First-principles data

Q: What does RPBE ΔSCF on r2SCAN+rVV10 geometries give for a Ti atom (in Cl2Ti; bonded to 2 Cl, and to N of the surface) of the adsorbed product of the step TiCl3* → TiCl2* + Cl* (earlier: TiCl4 dissociates at its bond to Cl) on clean (100) surface of TiN (areal coverage of 0.86 per square nanometer) (remark: its lab check passed, but had no case like this; its calibration, in a metal, may not carry over; the product may have lower forms; less sure for a transition metal in a compound)?
A: The core-level Ti 2p3/2 binding energy (from the Fermi level, calibrated to one measured line) is 454.23 eV.

Task: estimate the PBEsol ΔSCF on r2SCAN+rVV10 geometries result for a surface Ti atom (bonded to 5 O, and to Cl of the adsorbate; 1.6 Å below the adsorbate-free surface's top heavy atom; one of 2 alike) beside intact adsorbed TiCl4 on TiO2(001) (anatase, hydroxylated, terminal OH at 4.7 nm⁻²) (areal coverage of 0.78 per square nanometer) (remark: its lab check passed, but had no case like this; the real surface's full reconstruction is left out; its calibration, in a metal, may not carry over; a bond of the surface opens; less sure for a transition metal in a compound).
Answer: core-level Ti 2p3/2 binding energy (from the vacuum level of the adsorbate-free surface, calibrated to one measured line) 462.89 eV